Simulation summary

Co3 Cr2 (I4/mmm, tetragonal) | GGA-PBEsol (remark: doubtful) | DOS spin polarization near E_F -15.87 % | maximum atom-resolved spin moment 0.298 Bohr magnetons